Calculated properties

When YAlN2(11-20) in R-3m (9.6 Å slab) is calculated with LDA, the valence band maximum below the vacuum level is 3.57 eV.
We ran PBE0@PBE on t-HfO2(100) (8.9 Å slab) and found that its valence band maximum below the vacuum level is 6.67 eV.
We ran LDA on InAlP2(11-20) in R3m (6.0 Å slab) and found that its valence band maximum below the vacuum level is 5.65 eV.
We ran r²SCAN on Al3AsSb2(010) in Imm2 (6.4 Å slab) and found that its valence band maximum below the vacuum level is 5.39 eV.
When a two-dimensional structure of Al2SeS in P-3m1 (N = 3 layers) is calculated with r²SCAN, the valence band maximum below the vacuum level is 5.92 eV.
We ran PBE+D3(BJ) on a two-dimensional structure of Nb2W3S5Se5 in Cm (1-layer) (remark: doubtful) and found that its valence band maximum below the vacuum level is 5.52 eV.
Experiment gives Bi2Te3 (R-3m) an ionisation energy of 5.3 eV (photoemission threshold). We ran PBE+D3(BJ) on a sheet of Bi2Te3 in R-3m (3 layers) and found that its valence band maximum below the vacuum level is 4.92 eV.
We ran LDA on the (100) surface of Li2CaSiO4 in I-42m (10.1 Å film) (remark: doubtful: the cell may not be fully relaxed) and found that its valence band maximum below the vacuum level is 7.03 eV.
We ran HSEsol on a two-dimensional structure of PbSnBr6 in R3 (N = 2 layers) (remark: doubtful) and found that its valence band maximum below the vacuum level is 7.77 eV.
When SnGe(0001) in R-3m (film thickness: 21.2 Å, termination: H) is calculated with r²SCAN, the valence band maximum below the vacuum level is 4.55 eV.
When a two-dimensional structure of 24H-CdI2 (1-layer) is calculated with optB88-vdW, the valence band maximum below the vacuum level is 6.51 eV.
We ran PBE+D3(BJ) on a two-dimensional structure of ZnPS3 in C2/m (1-layer) and found that its valence band maximum below the vacuum level is 6.01 eV.
When a sheet of InGaSe2 in R3m (1 layer) is calculated with PBEsol (remark: doubtful), the valence band maximum below the vacuum level is 6.08 eV.
When a two-dimensional structure of Ga2TeSe in Cm (1-layer) is calculated with r2SCAN+D3(BJ) (remark: doubtful), the valence band maximum below the vacuum level is 5.59 eV.
We ran r2SCAN+D3(BJ) on a sheet of rhombohedral Bi2Se3 in R-3m (1 layer) and found that its valence band maximum below the vacuum level is 6.20 eV.
We ran PBEsol on InAlSb2(11-20) in P3m1 (4.5 Å slab) and found that its valence band maximum below the vacuum level is 5.21 eV.
We ran HSE06@PBE on a two-dimensional structure of BiSbTe3 in R3m (N = 2 layers) (remark: doubtful) and found that its valence band maximum below the vacuum level is 4.91 eV.
When InGaPSb(11-20) in R3m (8.6 Å slab) is calculated with PBE+D3(BJ), the valence band maximum below the vacuum level is 4.82 eV.
We ran LDA on the (110) surface of diamond cubic Si in Fd-3m (3.8 Å film, hydrogen-capped) and found that its valence band maximum below the vacuum level is 5.24 eV.
When the (010) surface of Ga5P2As3 in Cm (3.9 Å film) is calculated with revPBE, the valence band maximum below the vacuum level is 5.15 eV.
When HgZn2SeTe2(11-20) in P3m1 (8.6 Å slab) is calculated with PW91, the valence band maximum below the vacuum level is 5.23 eV.
When Y2O3(0001) in R-3c (10.1 Å slab) is calculated with HSE06@PBE, the valence band maximum below the vacuum level is 4.77 eV.
We ran HSEsol on GeSc2Se2Te2(010) in Imm2 (8.5 Å slab) and found that its valence band maximum below the vacuum level is 5.19 eV.
We ran HSE06@PBE on zinc blende SnC(110) in F-43m (film thickness: 3.6 Å, termination: H) and found that its valence band maximum below the vacuum level is 5.49 eV.
When antifluorite Li2Se(110) (4.3 Å slab) is calculated with MS2, the valence band maximum below the vacuum level is 5.36 eV.
We ran PBE+D3 on a sheet of Tl2O in R-3m (2 layers) and found that its valence band maximum below the vacuum level is 4.69 eV.
When a slab model of the (001) surface of ZrGeO4 (around 11 Å in thickness) is calculated with PBE, the valence band maximum below the vacuum level is 7.50 eV.
We ran r²SCAN on the (110) surface of thortveitite-type Mg2As2O7 in C2/m (15.5 Å film) and found that its valence band maximum below the vacuum level is 7.99 eV.
We ran LDA on GaAlAs2(110) in Pmn2_1 (10.8 Å slab) and found that its valence band maximum below the vacuum level is 5.03 eV.
When a two-dimensional structure of Bi4S3Te3 in C2/m (N = 2 layers) is calculated with PBE+D3(BJ), the valence band maximum below the vacuum level is 5.38 eV.
We ran PBE on ilmenite NiTiO3(0001) in R-3 (4.5 Å slab) (remark: not the ground state) and found that its valence band maximum below the vacuum level is 2.03 eV.
We ran rVV10 on the (010) surface of PbSnS2 in Amm2 (10.2 Å film) and found that its valence band maximum below the vacuum level is 5.05 eV.